[r2SCAN] AsCd4ISe2 [Aem2]: harmonic average of the effective mass of holes over crystal directions = 0.405 m_e, E − E(I-42m ordering) = 2.816 meV atom⁻¹
[rev-vdW-DF2] silver cyanide [R3m], ε_biax = +1% in the (11-20) plane, all other strains zero: harmonic average of the effective mass of holes over crystal directions = 1.544 m_e, strain-induced change in total energy = 2.226 meV atom⁻¹, direction-averaged in-plane stress σip (positive for tension) = 2.033 GPa
[r2SCAN+rVV10] PbS2Sn [Amm2], under biaxial strain of +1% in the (001) plane: harmonic average of the effective mass of holes over crystal directions = 0.220 m_e, strain-induced change in total energy = 1.973 meV atom⁻¹, direction-averaged in-plane stress σip (positive for tension) = 1.253 GPa
[rVV10] C11H24Cl6In2Te2 [P-1]: harmonic average of the effective mass of holes over crystal directions = 3.149 m_e, G_VRH = 4.08 GPa, modulus of elasticity (Hill average) = 10.85 GPa, VRH Poisson's ratio = 0.330
[LDA] 8H-zinc sulfide, ε_biax = +2.4% in the (11-20) plane, all other strains zero: harmonic average of the effective mass of holes over crystal directions = 0.391 m_e; vs experiment: unstrained ZnS (phase not stated): hole mass 0.59 m_e
[rev-vdW-DF2] AuBr3FeI [P1] (remark: doubtful): harmonic average of the effective mass of holes over crystal directions = 1.038 m_e
[PBEsol] Cd5OTe4 [I-4m2], at 1.5 GPa: harmonic average of the effective mass of holes over crystal directions = 0.657 m_e
[r2SCAN] GeSi5 [P-3m1], -1% uniaxial strain along [0001]: harmonic average of the effective mass of holes over crystal directions = 0.203 m_e, strain-induced change in total energy = 1.263 meV atom⁻¹, axial stress under uniaxial loading (tensile positive) = -1.931 GPa
[GAM] BaCaO4Sn [Cmc21] (remark: doubtful): harmonic average of the effective mass of holes over crystal directions = 2.335 m_e
[r2SCAN] Ag3HfNaTe4 [P-43m]: harmonic average of the effective mass of holes over crystal directions = 0.510 m_e
[r2SCAN+D3(BJ)-ATM] O6ScY3 [R3], +1.6% strain along [0001], no Poisson relaxation (remark: doubtful): harmonic average of the effective mass of holes over crystal directions = 2.538 m_e
[HSE06+D3(BJ)] carbon diselenide [P42/mnm], at 1.5 GPa (remark: doubtful): harmonic average of the effective mass of holes over crystal directions = 0.617 m_e
[PBEsol] CaHMgP [R-3m]: harmonic average of the effective mass of holes over crystal directions = 0.357 m_e
[PBEsol] silicon diselenide [C2/c]: harmonic average of the effective mass of holes over crystal directions = 2.323 m_e
[PBEsol] Hg2Mg2Te5Zn [I-4m2], under biaxial strain of -1% in the (001) plane: harmonic average of the effective mass of holes over crystal directions = 0.162 m_e, strain-induced change in total energy = 0.881 meV atom⁻¹, direction-averaged in-plane stress σip (positive for tension) = -0.425 GPa
[BEEF-vdW] AsBa2BiLi2 [Amm2]: harmonic average of the effective mass of holes over crystal directions = 0.239 m_e
[SCAN] AuO6SbSr2 [C2/m]: harmonic average of the effective mass of holes over crystal directions = 3.166 m_e
[HSE06] MgPb4SSe4 [I4/m], -0.5% biaxial strain in the (001) plane: harmonic average of the effective mass of holes over crystal directions = 0.210 m_e, strain-induced change in total energy = 0.622 meV atom⁻¹, direction-averaged in-plane stress σip (positive for tension) = -0.702 GPa
[r2SCAN+D3(BJ)] SrCuSeF [P4/nmm], on the lattice of SrCuSF (remark: doubtful): harmonic average of the effective mass of holes over crystal directions = 0.714 m_e
[r2SCAN] Al3Cd2GaTe8 [C2], at the lattice parameters of Mg2Al3GaTe8: harmonic average of the effective mass of holes over crystal directions = 0.355 m_e
[r2SCAN] CdMg2S2Te [Cmc21] (remark: doubtful): harmonic average of the effective mass of holes over crystal directions = 2.041 m_e
[WC] CdSe2Te2Zn3 [Pmm2]: harmonic average of the effective mass of holes over crystal directions = 0.170 m_e
[r2SCAN+rVV10] C7H10O5 [P1] (remark: doubtful): harmonic average of the effective mass of holes over crystal directions = 6.848 m_e
[r2SCAN] Na2SnI4 [Cmmm] (remark: doubtful): harmonic average of the effective mass of holes over crystal directions = 1.011 m_e